Computed values

CdMn2Br6 (#162), two-dimensional (2D) nanosheet, 1 monolayer
functional: HSE06 hybrid DFT
ionization potential (IP): 7.41 eV

BaPdO3 (C2/m), (010) surface, 11.3 Å film
functional: SCAN+rVV10
ionization potential (IP): 5.02 eV

Cu2ZrS3 (P21/m), sheet, 3 layers
functional: DFT-LDA
ionization potential (IP): 5.59 eV

ZrSSe (#31), two-dimensional (2D) nanosheet, N = 3 layers
functional: HSE06+D3
remark: doubtful
ionization potential (IP): 6.46 eV

KAuTe2 (P4/mbm), (100) surface, 8.0 Å film
functional: SCAN+rVV10
ionization potential (IP): 5.52 eV

HgZn3Se4 (#156), (11-20) face, 6.1 Å thick film
functional: optB88-vdW
ionization potential (IP): 6.02 eV

ZnSe (#136), (100) face, 10.3 Å thick film
functional: r2SCAN meta-GGA
ionization potential (IP): 6.04 eV
observed: ZnSe (F-43m): ionisation energy 6.82 eV (vacuum-cleaved surface)

SrBiO2Br (#11), (010) face, 6.4 Å thick film
functional: DFT-LDA
remark: doubtful: the cell's symmetry or starting geometry may have kept it from a lower structure
ionization potential (IP): 5.52 eV

As5P (Aem2), sheet, 2 layers
functional: rev-vdW-DF2
remark: doubtful
ionization potential (IP): 4.37 eV

Cu2HfS2Se (C2/m), (001) surface, 19.9 Å film
functional: r2SCAN meta-GGA
ionization potential (IP): 4.64 eV

KBr3 (#2), (001) face, 14.0 Å thick film
functional: WC
ionization potential (IP): 5.92 eV

Sr2CdSb2 (#36), (100) face, 7.1 Å thick film
functional: HSE06 hybrid DFT
ionization potential (IP): 4.19 eV